Task: estimate the r2SCAN on HSE06 geometries result for a Re-for-Al substitution (ReAl) in aluminium nitride (charge +3, spin 1/2, about Cs symmetry, nucleus: Re with 4 N at 1.85 to 1.89 Å, part of the defect and with the most spin) (remark: transition-metal guests' couplings missed their lab check; the orbital term is left out, and may be large).
Answer: axial ¹⁸⁷Re hyperfine coupling b (A∥ = a + 2b) 161 MHz